Computed values

- hexagonal FeGe: HSE06 lowest zone-centre optic mode frequency (negative when imaginary) 95.12 cm⁻¹
- Pb2TiNbO6 [P4/mmm], +2% biaxial strain in the (001) plane: CHGNet 0.3.0 (machine-learned potential) lowest zone-centre optic mode frequency (negative when imaginary) -171.9 cm⁻¹
- Ba₃OS₂ [P-3m1]: r²SCAN lowest zone-centre optic mode frequency (negative when imaginary) 54.20 cm⁻¹
- B20 RuGe: LDA lowest zone-centre optic mode frequency (negative when imaginary) 118.3 cm⁻¹
- CsRb₂TlCl₄ [P2/m]: HSE06 lowest zone-centre optic mode frequency (negative when imaginary) 19.60 cm⁻¹
- Cr₂Ni [Fmmm], with the lattice vectors of Nb₂Ni: HSE06 lowest zone-centre optic mode frequency (negative when imaginary) -158.8 cm⁻¹
- α′-CoFe, ε_biax = -3% in the (111) plane: LDA lowest zone-centre optic mode frequency (negative when imaginary) 239.2 cm⁻¹
- Mg3HgTe4 [P-43m], +3% uniaxial strain along [001], other dimensions held: AM05 lowest zone-centre optic mode frequency (negative when imaginary) 35.50 cm⁻¹
- CsRb₂KH₄ [P4/mmm], (001)-plane biaxial strain: -4.5%, cell clamped out of plane: r²SCAN lowest zone-centre optic mode frequency (negative when imaginary) 20.97 cm⁻¹
- GaAl₄Sb₅ [I-4m2]: PBEsol lowest zone-centre optic mode frequency (negative when imaginary) 46.59 cm⁻¹
- Mg₅S₃SeTe [Imm2]: r²SCAN lowest zone-centre optic mode frequency (negative when imaginary) 50.36 cm⁻¹, ⟨ε∞⟩ 4.170, n∞ (orientational average) 2.042
- PdNiGe [P4/nmm], (110)-plane biaxial strain: +1.5%, cell clamped out of plane: PBEsol lowest zone-centre optic mode frequency (negative when imaginary) 92.69 cm⁻¹
- Ta3N [P-6m2]: HSE06 lowest zone-centre optic mode frequency (negative when imaginary) -75.21 cm⁻¹
- Be₃ZnSeTe₃ [Pm], ε_biax = +2% in the (100) plane: PBEsol lowest zone-centre optic mode frequency (negative when imaginary) 54.65 cm⁻¹
- Rh₂ZnGa [P4/mmm]: PBEsol lowest zone-centre optic mode frequency (negative when imaginary) 129.5 cm⁻¹
- SrSiF6 [R-3], on the lattice of CaSiF6: r2SCAN+D3(BJ)-ATM lowest zone-centre optic mode frequency (negative when imaginary) 114.6 cm⁻¹, ⟨ε∞⟩ 1.996, n∞ (orientational average) 1.413, optical anisotropy Δn (ne − no) -0.002